Simulation summary

transition-state theory on ωB97M-V//r2SCAN+rVV10 (no better than guessing on published processes) gives the initial uptake of bis(cyclopentadienyl)ruthenium with no inhibitor on Si(100)-(2×1) with one OH and one H on each dimer, all OH on the same side of the row, versus amorphous SiO₂ with 4.1 OH per nm² (at 10 Pa precursor) (remark: r2SCAN+rVV10 missed its lab check on sticking probabilities; first steps on ideal surfaces, not a film's selectivity; one patch of a glass that a learned potential made; the slab has a lower form; this approach missed its lab check on selectivity; uptake on hydroxylated Si may be too high) a log10 of the uptake rate on hydroxylated Si over that on SiO2 (150 °C) of -6.4, a log10 of the uptake rate on hydroxylated Si over that on SiO2 (250 °C) of -5.8 and a log10 of the uptake rate on hydroxylated Si over that on SiO2 (350 °C) of -5.5.